DFT results

When orthorhombic Ru3Co in Cmmm, No. 65 is calculated with PBE, the calculated Eg is 0.00 eV. We ran non-SCC DFTB+LJ (tight binding) on h-BN and found that its calculated Eg is 3.40 eV. When it is measured, the band gap is 5.9 eV (h-BN, approximate). When monoclinic RuIrCo2 in C2/m, No. 12 (+1.6% uniaxial strain along [010]) is calculated with r2SCAN, the calculated Eg is 0.00 eV. We ran SCAN on ZrRuNiSi2 in I-4m2 and found that its calculated Eg is 0.00 eV. When cubic SrSnO3 in Pm-3m, No. 221 (on the lattice of SrRuO3) is calculated with PBE, the calculated Eg is 3.05 eV. Measurements on unstrained SrSnO3 (orthorhombic perovskite, Pnma) find a band gap of 4.27 eV (indirect). We ran MS2 on trigonal WMoC in P3m1, No. 156 and found that its calculated Eg is 0.00 eV. We ran HSE06@PBE on a two-dimensional crystal of ordered PbS0.5Se0.5 and found that its calculated Eg is 1.70 eV. We ran GW (G0W0@PBEsol) on wurtzite AlAs (remark: doubtful: the k-points may have missed a band edge, or a crossing of bands) and found that its calculated Eg is 2.33 eV. Measurements on AlAs (cubic, F-43m) find a band gap of 2.16 eV (indirect).